Relaxed structures from a DFT study of Al on Ga's site next to Ca on Ga's site in GaN (P63mc)

They can include metastable forms, forms that only their symmetry keeps from distorting, and reference structures, such as a clean host or a free molecule. Many lattices were held, and may come from another functional. Learned potentials proposed many of the starting structures, and made any amorphous part.

A supercell with the defect (1 Al, 1 Ca, 76 Ga and 78 N atoms, charge +1, net moment 2 μB), relaxed in HSE06:
156
Lattice="11.1438 -2.7574 5.1846 -1.592 -8.2721 10.3692 6.3679 -5.5148 -10.3692" pbc="T T T"
N 7.959 -6.44 -8.406
Ga 6.364 -7.354 -7.761
N 9.543 -7.357 -5.819
N 12.697 -7.362 -5.832
N 6.364 -7.347 -5.819
N 4.764 -4.607 -5.796
Ga 6.376 -9.184 -5.191
Ga 9.549 -9.193 -5.18
Ga 4.771 -6.439 -5.168
Ga 7.955 -6.436 -5.17
Ga 11.113 -6.425 -5.177
N 6.386 -9.18 -3.251
N 9.551 -9.19 -3.225
N 12.734 -9.19 -3.23
N 15.914 -9.196 -3.222
N 4.778 -6.444 -3.217
N 7.962 -6.434 -3.222
N 11.143 -6.434 -3.231
N 3.184 -3.686 -3.226
N 6.368 -3.677 -3.238
Ga 7.958 -10.098 -2.587
Ga 11.141 -10.11 -2.591
Ga 14.316 -10.114 -2.581
Ga 4.782 -10.029 -2.585
Ga 6.375 -7.35 -2.575
Ga 9.551 -7.351 -2.588
Ga 12.729 -7.356 -2.581
Ga 15.923 -7.351 -2.557
Ga 4.783 -4.601 -2.597
Ga 7.959 -4.592 -2.601
N 4.82 -9.881 -0.679
N 7.918 -10.08 -0.621
N 11.135 -10.105 -0.637
N 14.322 -10.109 -0.634
N 6.397 -7.354 -0.621
N 12.734 -7.353 -0.634
N 3.163 -7.309 -0.636
N 9.557 -7.346 -0.637
N 4.79 -4.603 -0.643
N 7.962 -4.59 -0.646
N 11.148 -4.601 -0.647
N 3.215 -1.87 -0.647
Ca 4.77 -12.009 -0.154
Ga 8.063 -11.891 0.038
Ga 11.17 -11.935 0.007
Ga 14.327 -11.943 -0.002
Ga 9.547 -9.176 0.003
Ga 12.731 -9.188 0.005
Ga 3.199 -9.141 0.002
Al 6.371 -9.136 -0.005
Ga 4.787 -6.441 -0.006
Ga 7.969 -6.423 -0.001
Ga 11.146 -6.436 0.001
Ga 14.326 -6.439 0.007
Ga 3.201 -3.71 0.001
Ga 6.372 -3.678 -0.007
Ga 9.555 -3.689 -0.029
Ga 1.629 -1.037 0.04
N 14.314 -11.938 1.943
N 6.369 -9.188 1.903
N 9.547 -3.704 1.928
N 9.542 -14.7 1.952
N 7.963 -11.945 1.965
N 11.143 -11.945 1.958
N 3.186 -9.187 1.955
N 9.549 -9.191 1.955
N 12.729 -9.188 1.955
N 1.587 -6.43 1.962
N 4.777 -6.434 1.95
N 7.96 -6.438 1.954
N 11.142 -6.435 1.957
N 3.186 -3.677 1.951
N 6.367 -3.675 1.951
N 4.775 -11.961 2.078
Ga 6.364 -12.865 2.627
Ga 9.556 -12.866 2.605
Ga 12.736 -12.859 2.592
Ga 4.785 -10.114 2.592
Ga 7.948 -10.095 2.591
Ga 11.14 -10.104 2.596
Ga 14.319 -10.1 2.6
Ga 3.186 -7.351 2.587
Ga 6.365 -7.364 2.58
Ga 9.55 -7.354 2.592
Ga 12.734 -7.354 2.595
Ga 1.593 -4.591 2.589
Ga 4.775 -4.601 2.589
Ga 7.947 -4.61 2.58
Ga 11.143 -4.603 2.579
Ga 3.188 -1.845 2.602
Ga 6.351 -1.84 2.579
N 13.999 -15.813 4.427
N 12.748 -12.86 4.55
N 1.6 -10.116 4.545
N 7.957 -10.107 4.546
N 11.14 -10.103 4.549
N 3.186 -7.353 4.54
N 6.361 -7.365 4.538
N 9.549 -7.353 4.548
N 12.73 -7.339 4.549
N 1.594 -4.588 4.538
N 4.768 -4.599 4.544
N 7.924 -4.629 4.538
N 11.14 -4.583 4.545
N 6.385 -12.875 4.574
N 9.558 -12.863 4.555
N 4.779 -10.101 4.556
Ga 12.624 -14.664 5.222
Ga 4.776 -11.948 5.169
Ga 7.964 -11.941 5.195
Ga 11.146 -11.932 5.191
Ga 3.189 -9.19 5.18
Ga 6.364 -9.197 5.192
Ga 9.547 -9.194 5.188
Ga 12.723 -9.176 5.192
Ga 7.944 -6.468 5.188
Ga 1.608 -6.422 5.16
Ga 4.776 -6.438 5.177
Ga 11.138 -6.449 5.19
Ga 9.508 -3.792 5.224
Ga 6.347 -3.686 5.189
N 12.731 -14.706 7.147
N 7.965 -11.942 7.149
N 11.149 -11.944 7.145
N 3.183 -9.188 7.138
N 6.372 -9.191 7.148
N 9.552 -9.189 7.145
N 1.617 -6.418 7.117
N 4.783 -6.43 7.132
N 7.962 -6.435 7.14
N 11.14 -6.429 7.141
Ga 0.054 -7.381 7.656
Ga 9.555 -12.868 7.771
Ga 12.746 -12.86 7.779
Ga 1.605 -10.126 7.764
Ga 4.776 -10.116 7.766
Ga 7.964 -10.106 7.785
Ga 11.142 -10.105 7.785
Ga 3.201 -7.351 7.764
Ga 6.368 -7.352 7.772
Ga 9.551 -7.354 7.784
N 0.323 -7.537 9.615
N 4.776 -10.112 9.722
N 3.215 -7.353 9.724
N 9.554 -7.353 9.745
N 6.372 -7.346 9.723
N 7.967 -10.104 9.753
N 11.142 -10.107 9.753
Ga 11.149 -11.965 10.342
Ga 6.356 -9.182 10.342
Ga 3.196 -9.194 10.369
Ga 9.555 -9.182 10.384
N 11.148 -11.977 12.299
N 6.34 -9.178 12.297
N 9.551 -9.19 12.412
Ga 7.905 -10.139 12.839
